Calculated properties

(11-20) trigonal InAlN2 surface [No. 156], slab thickness = 8.3 Å; PBE+D3; ionization energy 5.27 eV
(110) monoclinic Pb6S5Se surface [No. 10], slab thickness = 3.7 Å; GGA-PBE; ionization energy 4.36 eV
(11-20) 2H delafossite CuInO2 surface, slab thickness = 6.7 Å; PBEsol+D3; ionization energy 4.79 eV
(11-20) trigonal CSi3 surface [No. 156], slab thickness = 8.4 Å; GGA-PBEsol; ionization energy 4.65 eV
(100) monoclinic Al6P3As2Sb surface [No. 5], slab thickness = 6.0 Å; HSE03; ionization energy 5.53 eV
MgCd2Te3 [P3m1], (11-20) surface, 9.3 Å film; PBE+D3(BJ); ionization energy 5.48 eV
TiNiSi [F-43m], (110) surface, 3.9 Å film; GGA-PBE; ionization energy 4.10 eV
MgSnI4Br2, 2D form; GGA-PBE; ionization energy 6.58 eV
reidite (ZrSiO4) [No. 88], (001) face, slab thickness = 5.3 Å; GGA-PBE; ionization energy 7.35 eV
(001) rock-salt NaF surface, slab thickness = 4.5 Å; HSE06@PBE; ionization energy 8.62 eV
(100) orthorhombic SiGe surface [No. 62], 13.1 Å layer with hydrogen surface passivation; HSE06 hybrid DFT; ionization energy 4.75 eV
Cd2AsPSe6, neutral antisite Se on the Cd sublattice (SeCd) (site 2 of 2) in a sheet, calculated in a cell of 30 atoms; WC (remark: doubtful); ionization energy 5.55 eV